The (001) surface of C2H3ClCuN (Pnma, #62) (CuH-terminated, with N beneath) was studied in r2SCAN+rVV10, where its theoretical gap at face equals 2.70 eV.